DFT results

| Crystal | Case | Theory | Remark | Segregation energy from substitutional solution in the RuAl bulk (negative when the solute is bound) [eV] |
|---|---|---|---|---|
| W substituting for Al at the coincidence interface of RuAl(110) with N-terminated TiN(111) | substituting on the most open Al site, one solute atom per 1.64 nm², matched at 13:21 surface cells, rotated by 11.3°, TiN strained by 1.7% and -1.2% | r²SCAN | not checked against measurements; an idealized interface, with no sites tried inside the TiN | 0.31 |